Crystal	System	Theory	Remark	Result
3.0×10²¹ cm⁻³ Cd-doped SiC (polytype 4H, P63mc, Si-site dopant fraction 6.25%)	neutral dopant in a periodic supercell, hexagonal site with 4 C neighbors, undoped r2SCAN lattice parameters, 3m site symmetry, without SOC	LAK on r2SCAN geometries	not checked against measurements; another form is close in energy, and other methods may prefer it	v/v0 of the valence band, unfolded, at the energy one hole per dopant would reach 0.75; spectral weight kept by the valence band after unfolding, at the nominal EF for one hole per dopant 60 %; Cd share of the valence band at the Fermi level for one hole per dopant 1.0 %; valence-band character on the replaced host atom in the undoped crystal at the one-hole-per-dopant Fermi level 1.8 %
S-doped In2O3 (Ia-3, 4.17% of O sites substituted, 1.9×10²¹ cm⁻³)	periodic charge-neutral doping, pristine r2SCAN lattice constants, SOC not included	TASK on r2SCAN geometries	not checked against measurements	conduction band velocity renormalization v/v_undoped at the nominal Fermi level for one electron per dopant (corrected for Brillouin-zone folding) 0.99; unfolded conduction band (CB) weight at the Fermi level for an electron density equal to the dopant density 95 %; sulfur admixture in the conduction band at the level reached if each dopant gave one electron 2.6 %; replaced-atom character of the undoped conduction band at the energy corresponding to a filling of one electron per dopant 1.9 %
BAs (F-43m) with 6.25% of the As atoms replaced by S (2.3×10²¹ cm⁻³)	periodic charge-neutral doping, pristine r2SCAN lattice constants, SOC not included	TASK on r2SCAN geometries	not checked against measurements	zone-folding-corrected Fermi velocity ratio vF(doped)/vF(undoped band) 0.97; spectral weight retained by the unfolded band at EF 92 %; relative S weight in the band's Fermi-surface states 9.1 %; projected weight of the undoped band on the atom to be replaced, at the Fermi surface 3.5 %
InN (space group P63mc) doped with 2.0×10²¹ cm⁻³ Sn (6.25% of the In sublattice)	periodic charge-neutral doping, pristine r2SCAN lattice constants, SOC not included	DFT (r2SCAN)	not checked against measurements	zone-folding-corrected Fermi velocity ratio vF(doped)/vF(undoped band) 1; spectral weight retained by the unfolded band at EF 96 %; relative Sn weight in the band's Fermi-surface states 3.8 %; projected weight of the undoped band on the atom to be replaced, at the Fermi surface 2.5 %
F-43m 3C-SiC with S impurities filling 3.12% of the Si sites (N_S = 1.5×10²¹ cm⁻³)	periodic dopant array, charge state q = 0, cell fixed to the undoped r2SCAN lattice, local symmetry 3m, no SOC	LAK on r2SCAN geometries	not checked against measurements	conduction band velocity renormalization v/v_undoped at the nominal Fermi level for one electron per dopant (corrected for Brillouin-zone folding) 0.75; unfolded conduction band (CB) weight at the Fermi level for an electron density equal to the dopant density 52 %; sulfur admixture in the conduction band at the level reached if each dopant gave one electron 16 %; replaced-atom character of the undoped conduction band at the energy corresponding to a filling of one electron per dopant 2.3 %
GaSb (F-43m) with C on 6.25% of the Sb sites (1.1×10²¹ cm⁻³)	periodic array of neutral dopants, at the undoped r2SCAN+rVV10 lattice, no spin-orbit coupling	LAK on r2SCAN geometries	not checked against measurements	zone-folding-corrected Fermi velocity ratio vF(doped)/vF(undoped band) 0.94; spectral weight retained by the unfolded band at EF 85 %; relative C weight in the band's Fermi-surface states 1.2 %; projected weight of the undoped band on the atom to be replaced, at the Fermi surface 4.7 %
InAlP2 in the P-4m2 structure with 3.12% substitution of Al by Cd (3.4×10²⁰ cm⁻³)	non-SOC calculation, ordered alloy host at its undoped r2SCAN lattice constants, periodic neutral impurity array	DFT (r2SCAN)	not checked against measurements	zone-folding-corrected Fermi velocity ratio vF(doped)/vF(undoped band) 0.95; spectral weight retained by the unfolded band at EF 75 %; relative Cd weight in the band's Fermi-surface states 3.2 %; projected weight of the undoped band on the atom to be replaced, at the Fermi surface 0.2 %
Zn2SnO4 (P4122):In_Zn 6.25%, 1.5×10²¹ cm⁻³	ordered array of neutral impurities, 6 nearest-neighbor O, pure host's r2SCAN lattice, local symmetry 2, spin-orbit coupling neglected	DFT (r2SCAN)	not checked against measurements; another form is close in energy, and other methods may prefer it	zone-folding-corrected Fermi velocity ratio vF(doped)/vF(undoped band) 1; spectral weight retained by the unfolded band at EF 99 %; relative In weight in the band's Fermi-surface states 3.5 %; projected weight of the undoped band on the atom to be replaced, at the Fermi surface 1.1 %